DFT results

We ran PBEsol on intermetallic Pt3Cu7 (space group Cm) and found that its average Pt-site bond length (12 nearest neighbors) is 2.666 Å. When the strontium calcium oxide Sr5CaO6 (space group C2/m) ((010) plane strained biaxially by -1%) is calculated with r2SCAN, the mean atomic volume is 16.5 Å^3/atom. When In4AlP3As2 (space group I-4m2) is calculated with HSE06, the theoretical minimum direct band gap is 1.430 eV. We ran r2SCAN on the gold tantalum bromide AuTaBr6 (space group R-3) and found that its mean atomic volume is 29.0 Å^3/atom. We ran PET-OMat-S (machine-learned potential) on the niobium ruthenium carbide NbRu5C4 (space group P4/mmm) and found that its mean atomic volume is 11.0 Å^3/atom. When intermetallic CrAu3 (space group Pm-3m) ((001) plane strained biaxially by +2%) is calculated with PBEsol (remark: doubtful), the elastic strain energy is 3.924 meV/atom. We ran MACE-MPA-0 (machine-learned potential) on Nb2Co2GaP (space group I-42d) and found that its C44 is 46.77 GPa, its ν (Hill average) is 0.359, its longitudinal sound speed in the polycrystalline material is 5.662 km/s, its polycrystalline transverse sound velocity is 2.656 km/s and its θ_D from the mean sound velocity is 359.4 K. We ran PET-MAD-S 1.6 (machine-learned potential) on intermetallic PtAu3Cu2Al10 (space group Amm2) and found that its mean atomic volume is 15.4 Å^3/atom. We ran PET-OMat-S (machine-learned potential) on intermetallic Ta3Au (space group Cmmm) (under 8 GPa pressure) and found that its Voigt–Reuss–Hill shear modulus is 64.94 GPa, its Hill-averaged Young's modulus is 177.6 GPa, its ν (Hill average) is 0.368, its longitudinal sound speed in the polycrystalline material is 4.177 km/s, its polycrystalline transverse sound velocity is 1.911 km/s and its θ_D from the mean sound velocity is 248.1 K. We ran PBEsol on intermetallic RhNiCuIn2 (space group P3m1) (under 3 GPa pressure) and found that its mean atomic volume is 16.0 Å^3/atom. When NaIrS2 (space group P-3m1) is calculated with r2SCAN+D3(BJ), the theoretical minimum direct band gap is 1.602 eV. We ran BEEF-vdW on intermetallic CoAu5In2Bi2 (space group P3m1) (under 1 GPa pressure) and found that its mean atomic volume is 23.0 Å^3/atom. We ran HSE06 on Y2TaN3O (space group Immm) and found that its mean atomic volume is 13.5 Å^3/atom. We ran HSE12 on intermetallic Sc4RhCo2Hg (space group R-3m) and found that its net magnetization is 0.35 μB per atom. We ran PBEsol on intermetallic Ta2Ru (space group C2/m) (+2.4% strain along [100], no Poisson relaxation) and found that its density of states within about 0.2 eV of the Fermi energy is 0.700 states/eV per atom, its elastic strain energy is 8.675 meV/atom and its uniaxial tensile stress (negative in compression) is 6.933 GPa. We ran OFR2 on the lanthanum cobalt germanide LaCoGe (space group P4/nmm) (NSP calculation) and found that its density of states within about 0.4 eV of the Fermi energy is 0.904 states/eV per atom.